## SiMe3Cl adsorbed on a free sheet of graphene, non-dissociative adsorption, θ = 0.77 nm⁻²
r2SCAN+rVV10 results
deformation energy of the substrate: 0.00 eV
distortion energy of the adsorbate, E_dist,ads: 0.00 eV
interaction energy (E_int) of the distorted fragments, adsorbate and surface: -0.36 eV
change in nonlocal dispersion energy on adsorption: -0.25 eV

## H-covered Si(001)-2×1, strained by +1.5% in its plane, reaction Si3H8(g) + H* → SiH3* + Si2H6(g) (exchange with a surface group; the molecule's Si atom gives one of its own H atoms to the leaving group, and takes the surface's) at a surface Si atom, 2.44 nm² cell
r2SCAN+rVV10 results
remark: the saddle covers only part of the step
lower bound on the imaginary frequency of the transition state: 60 cm^-1

## solid Zn(C7H10N2)(acac)2 (C7H10N2 has SMILES CN(C)c1ccncc1), molecular crystal, space group Fdd2, 2 formula units per primitive cell
r2SCAN-D4//rev-vdW-DF2 results
remark: the same calculation in rev-vdW-DF2 missed its lab check on differences between like compounds
static sublimation energy without vibrational contributions: 187.7 kJ mol⁻¹
Δ_subH at 298 K (approximated by static Δ_subE − 2RT): 182.8 kJ mol⁻¹
D4 contribution to ΔE_sub (static): 94.9 kJ mol⁻¹

## germanium (space group Fd-3m) with a substitutional thallium concentration of 1.4×10²¹ atoms/cm³ (3.12 at.%), neutral dopants arranged periodically, fixed undoped r2SCAN cell, without spin-orbit interaction, Ec evaluated at L
LAK on r2SCAN geometries results
remark: not checked against measurements
Γ-valley energy relative to the conduction band minimum in the undoped host: 0.032 eV
Gamma-valley energy shift with respect to the CB edge due to doping: -0.020 eV
undoped-host conduction valley offset from the CBM at 0.81 along Γ→X: 0.301 eV
shift in CB valley position relative to EC after doping, at 0.81 of the distance from the zone center to X: 0.007 eV

## amorphous-phase Zr2Al2O7, one H2O molecule, deepest energy well in a single cell, centered 1.09 Å from the closest atom of the undisturbed matrix, with a closest contact of 1.35 Å between H and O
r2SCAN+rVV10 results
remark: not checked against measurements; a learned potential made the glass; bonds of the glass change; for the intact gas, which may also react with the glass
energy of solution from the gas phase (negative if energetically favourable): -0.08 eV
zero-point vibrational energy (ZPVE) correction to the solution energy: 0.10 eV

## ordered Hf0.5Zr0.5O2 [Pc], Cr interstitial migration, an ordered alloy, path: the lowest for long-range travel along one line, charge +3
PBEsol results
remark: a rival form or path lies close; the supercell may bias an open shell's anisotropy; not checked against measurements
lowest eigenvalue of the saddle-point elastic dipole tensor relative to the orientation-averaged ground state (positive for lattice expansion): -11.4 eV
second-largest eigenvalue of the migration dipole tensor P_sad − ⟨Pgs⟩, ground state averaged over its orientations, positive sign for dilation: -6.6 eV
max. principal value of the migration dipole tensor, transition state minus orientational average of the ground state (> 0 for expansion): 7.4 eV

## Mo1 Si2 [I4/mmm], freestanding 0.78 nm thick membrane with (001) surface orientation, made, 6 atomic layers, Si termination top and bottom, bulk-truncated d12(Si–Mo) = 1.29 Å, ordered N adatoms (9.7 nm⁻²) on the top face only, 300 K, I ∥ [110]
r2SCAN results
remark: not checked against measurements; for the clean film: very sensitive to the Fermi level
ballistic conductance relative to the clean film along the same crystal direction: 1.84

## Si-terminated NiSi2(111) slab with Hf substituted at one Si site 4.6 Å below the surface
r2SCAN+rVV10 on rescaled rev-vdW-DF2 geometries results
remark: the same calculation in rev-vdW-DF2 missed its lab check on pure metals
substitutional energy of Hf at the Si site (μ_Hf and μ_Si from the pure solids): 0.27 eV